formula & system & theory & remark & result \\
\hline
an isolated pair of neutral Mo and Pd atoms & lowest electronic state found, head-on collision, by centre-of-mass energy & scalar-relativistic PBE0 & not checked against measurements & distance of closest approach (at 1 eV) 1.912 Å; distance of closest approach (at 3 eV) 1.802 Å; distance of closest approach (at 10 eV) 1.609 Å; distance of closest approach (at 30 eV) 1.384 Å; distance of closest approach (at 100 eV) 1.136 Å; distance of closest approach (at 300 eV) 0.913 Å \\
Te–Cs pair (neutral atoms, isolated) & b = 0 trajectory on the lowest electronic state found, as a function of relative translational energy & scalar-relativistic r²SCAN & not checked against measurements & distance of closest approach (at 1000 eV) 0.750 Å; distance of closest approach (at 3000 eV) 0.537 Å \\
isolated neutral B–B atom pair & b = 0 trajectory on the lowest electronic state found, as a function of relative translational energy & scalar-relativistic MP2 & not checked against measurements & distance of closest approach (at 1000 eV) 0.1623 Å; distance of closest approach (at 3000 eV) 0.0777 Å \\
an isolated pair of neutral Ti and Ir atoms & lowest electronic state found, head-on collision, by centre-of-mass energy & scalar-relativistic MP2 & not checked against measurements; lacks spin-orbit coupling, which matters here & distance of closest approach (at 100 eV) 1.047 Å \\
K–Au pair (neutral atoms, isolated) & b = 0 trajectory on the lowest electronic state found, as a function of relative translational energy & scalar-relativistic r²SCAN & not checked against measurements & distance of closest approach (at 1 eV) 1.949 Å; distance of closest approach (at 3 eV) 1.835 Å; distance of closest approach (at 10 eV) 1.621 Å; distance of closest approach (at 30 eV) 1.379 Å; distance of closest approach (at 100 eV) 1.099 Å; distance of closest approach (at 300 eV) 0.859 Å \\
O–Ge pair (neutral atoms, isolated) & b = 0 trajectory on the lowest electronic state found, as a function of relative translational energy & scalar-relativistic Hartree-Fock & not checked against measurements & distance of closest approach (at 1000 eV) 0.3988 Å; distance of closest approach (at 3000 eV) 0.255 Å \\
Ne–Ag pair (neutral atoms, isolated) & b = 0 trajectory on the lowest electronic state found, as a function of relative translational energy & scalar-relativistic Hartree-Fock & not checked against measurements & distance of closest approach (at 1 eV) 2.090 Å; distance of closest approach (at 3 eV) 1.777 Å; distance of closest approach (at 10 eV) 1.480 Å; distance of closest approach (at 30 eV) 1.227 Å; distance of closest approach (at 100 eV) 0.948 Å; distance of closest approach (at 300 eV) 0.707 Å \\
an isolated pair of neutral Ne and Re atoms & lowest electronic state found, head-on collision, by centre-of-mass energy & scalar-relativistic r²SCAN & not checked against measurements; lacks spin-orbit coupling, which matters here & distance of closest approach (at 1 eV) 2.143 Å; distance of closest approach (at 3 eV) 1.816 Å; distance of closest approach (at 10 eV) 1.487 Å; distance of closest approach (at 30 eV) 1.228 Å; distance of closest approach (at 100 eV) 0.950 Å \\
Ti–Se pair (neutral atoms, isolated) & b = 0 trajectory on the lowest electronic state found, as a function of relative translational energy & scalar-relativistic MP2 & not checked against measurements & distance of closest approach (at 3000 eV) 0.3773 Å \\
Be–Bi pair (neutral atoms, isolated) & b = 0 trajectory on the lowest electronic state found, as a function of relative translational energy & scalar-relativistic MP2 & not checked against measurements & distance of closest approach (at 300 eV) 0.629 Å; distance of closest approach (at 1000 eV) 0.4107 Å \\
an isolated pair of neutral P and Cr atoms & lowest electronic state found, head-on collision, by centre-of-mass energy & scalar-relativistic LDA & not checked against measurements & distance of closest approach (at 1 eV) 1.557 Å; distance of closest approach (at 3 eV) 1.493 Å; distance of closest approach (at 10 eV) 1.349 Å; distance of closest approach (at 30 eV) 1.142 Å; distance of closest approach (at 100 eV) 0.901 Å; distance of closest approach (at 300 eV) 0.683 Å \\
an isolated pair of neutral Al and Ga atoms & lowest electronic state found, head-on collision, by centre-of-mass energy & scalar-relativistic r²SCAN & not checked against measurements & distance of closest approach (at 1000 eV) 0.4615 Å; distance of closest approach (at 3000 eV) 0.307 Å \\
K–Y pair (neutral atoms, isolated) & b = 0 trajectory on the lowest electronic state found, as a function of relative translational energy & scalar-relativistic LDA & not checked against measurements & distance of closest approach (at 1 eV) 2.288 Å; distance of closest approach (at 3 eV) 2.025 Å; distance of closest approach (at 10 eV) 1.708 Å; distance of closest approach (at 30 eV) 1.405 Å; distance of closest approach (at 100 eV) 1.077 Å; distance of closest approach (at 300 eV) 0.811 Å \\
Ne–Mn pair (neutral atoms, isolated) & b = 0 trajectory on the lowest electronic state found, as a function of relative translational energy & scalar-relativistic r²SCAN & not checked against measurements & distance of closest approach (at 1 eV) 1.938 Å; distance of closest approach (at 3 eV) 1.625 Å; distance of closest approach (at 10 eV) 1.348 Å; distance of closest approach (at 30 eV) 1.096 Å; distance of closest approach (at 100 eV) 0.818 Å; distance of closest approach (at 300 eV) 0.587 Å \\
isolated neutral Xe–Xe atom pair & b = 0 trajectory on the lowest electronic state found, as a function of relative translational energy & scalar-relativistic ωB97M-V & the same calculation in r2SCAN missed its lab check on noble gases' repulsion below 80 eV & distance of closest approach (at 1 eV) 2.995 Å; distance of closest approach (at 3 eV) 2.637 Å; distance of closest approach (at 10 eV) 2.211 Å; distance of closest approach (at 30 eV) 1.807 Å; distance of closest approach (at 100 eV) 1.379 Å; distance of closest approach (at 300 eV) 1.048 Å \\
Rb–W pair (neutral atoms, isolated) & b = 0 trajectory on the lowest electronic state found, as a function of relative translational energy & scalar-relativistic r²SCAN & not checked against measurements; lacks spin-orbit coupling, which matters here & distance of closest approach (at 1 eV) 2.306 Å; distance of closest approach (at 3 eV) 2.072 Å; distance of closest approach (at 10 eV) 1.771 Å; distance of closest approach (at 30 eV) 1.488 Å; distance of closest approach (at 100 eV) 1.190 Å \\
Ti–Pd pair (neutral atoms, isolated) & b = 0 trajectory on the lowest electronic state found, as a function of relative translational energy & scalar-relativistic MP2 & not checked against measurements; far from CCSD(T), as second order isn't enough & distance of closest approach (at 10 eV) 1.430 Å \\
Ga–Cs pair (neutral atoms, isolated) & b = 0 trajectory on the lowest electronic state found, as a function of relative translational energy & scalar-relativistic ωB97M-V & not checked against measurements & distance of closest approach (at 1000 eV) 0.659 Å; distance of closest approach (at 3000 eV) 0.4665 Å \\
Rb–Lu pair (neutral atoms, isolated) & b = 0 trajectory on the lowest electronic state found, as a function of relative translational energy & scalar-relativistic CCSD(T) & not checked against measurements & distance of closest approach (at 1 eV) 2.666 Å; distance of closest approach (at 3 eV) 2.274 Å; distance of closest approach (at 10 eV) 1.867 Å; distance of closest approach (at 30 eV) 1.526 Å; distance of closest approach (at 100 eV) 1.193 Å; distance of closest approach (at 300 eV) 0.929 Å \\
Cl–Ca pair (neutral atoms, isolated) & b = 0 trajectory on the lowest electronic state found, as a function of relative translational energy & scalar-relativistic ωB97M-V & not checked against measurements & distance of closest approach (at 1 eV) 1.776 Å; distance of closest approach (at 3 eV) 1.702 Å; distance of closest approach (at 10 eV) 1.531 Å; distance of closest approach (at 30 eV) 1.279 Å; distance of closest approach (at 100 eV) 0.963 Å; distance of closest approach (at 300 eV) 0.714 Å \\
Sc–Cu pair (neutral atoms, isolated) & b = 0 trajectory on the lowest electronic state found, as a function of relative translational energy & scalar-relativistic PBE0 & not checked against measurements & distance of closest approach (at 1 eV) 1.812 Å; distance of closest approach (at 3 eV) 1.661 Å; distance of closest approach (at 10 eV) 1.418 Å; distance of closest approach (at 30 eV) 1.186 Å; distance of closest approach (at 100 eV) 0.930 Å; distance of closest approach (at 300 eV) 0.708 Å \\
Mn–Bi pair (neutral atoms, isolated) & b = 0 trajectory on the lowest electronic state found, as a function of relative translational energy & scalar-relativistic ωB97M-V & not checked against measurements & distance of closest approach (at 1000 eV) 0.662 Å; distance of closest approach (at 3000 eV) 0.480 Å \\
an isolated pair of neutral Be and I atoms & lowest electronic state found, head-on collision, by centre-of-mass energy & scalar-relativistic LDA & not checked against measurements & distance of closest approach (at 1 eV) 1.597 Å; distance of closest approach (at 3 eV) 1.521 Å; distance of closest approach (at 10 eV) 1.356 Å; distance of closest approach (at 30 eV) 1.124 Å; distance of closest approach (at 100 eV) 0.825 Å; distance of closest approach (at 300 eV) 0.593 Å \\
an isolated pair of neutral Pd and Pt atoms & lowest electronic state found, head-on collision, by centre-of-mass energy & scalar-relativistic LDA & not checked against measurements; lacks spin-orbit coupling, which matters here & distance of closest approach (at 1 eV) 1.837 Å; distance of closest approach (at 3 eV) 1.773 Å; distance of closest approach (at 10 eV) 1.638 Å; distance of closest approach (at 30 eV) 1.451 Å; distance of closest approach (at 100 eV) 1.205 Å \\